DFT results

K3BiSc2Se6 (space group C2/m) was studied in r²SCAN+rVV10, where its mean Bader basin volume (K) equals 21.1 Å³, its mean Bader basin volume (Bi) equals 23.1 Å³, its mean Bader basin volume (Sc) equals 11.1 Å³ and its mean Bader basin volume (Se) equals 36.2 Å³.

Within r²SCAN, Al2 Ta1 Zn1 (space group #139) (remark: metallic, and in good metals electrons carry most of the heat) is found to have an electronic thermal conductivity by Wiedemann Franz at 300 K of 44 W/(m K), a bulk over shear modulus of 1.49, a longitudinal sound speed of 5.82 km/s, a transverse sound speed of 3.46 km/s, a mean sound speed of 3.84 km/s, a Debye temperature of 457 K and a minimum lattice thermal conductivity of 1.1 W/(m K).

O5 Ta1 W1 (space group #15) was studied in r²SCAN+U, where its largest spin moment within a sphere equals 0.41 μB and its best other order less best altermagnet equals -0.4 meV per magnetic atom.

SiTe2 (space group Ibam) was studied in r²SCAN+rVV10, where its hole mass (along b) equals 0.75 m_e, its hole mass (along c) equals 0.86 m_e and its hole mass (along a) equals 1.2 m_e.

Cs3 Er2 Ho1 S6 (space group #12) was studied in r²SCAN+rVV10 (remark: 4f levels left out), where its energy above hull equals 3 meV/atom and its density equals 5.38 g/cm³.

Within r²SCAN+rVV10, C5H3CuN5O2 (space group #15) is found to have a magnetic moment of 0.0 μB per atom.

Au1 Bi1 Ca1 Se3 (space group #11) was studied in r²SCAN+rVV10, where its nearest neighbours (Au–Se) equals 2.60 Å, its nearest neighbours (Bi–Se) equals 2.75 Å and its nearest neighbours (Ca–Se) equals 2.97 Å.

Au2 Ca1 Sn1 (space group #225) was studied in r²SCAN, where its volume equals 22 Å³ per atom.

Co1 La2 Ni1 Si4 (space group #38) was studied in r²SCAN, where its mean Bader charge (La) equals 1.48 e, its mean Bader charge (Co) equals -0.68 e, its mean Bader charge (Ni) equals -0.72 e and its mean Bader charge (Si) equals -0.39 e.

NaLiFe(PO4)F (space group Pnma) was studied in r²SCAN+U, where its energy above hull equals 4 meV/atom and its density equals 3.34 g/cm³.

Within r²SCAN, Hf1 O1 Ti1 Zr2 (space group #123) is found to have a states at the Fermi level per eV per atom of its element (Hf 5d) of 1.15, a states at the Fermi level per eV per atom of its element (Zr 4d) of 0.80, a states at the Fermi level per eV per atom of its element (Ti 3d) of 1.26 and a states at the Fermi level per eV per atom of its element (O 2p) of 0.034.

Within r²SCAN, Cu1 Ni2 Sc4 Zn1 (space group #166) is found to have a colour CIELAB (L*) of 66, a colour CIELAB (a*) of -3, a colour CIELAB (b*) of -6 and a colour CIELAB (C*) of 7.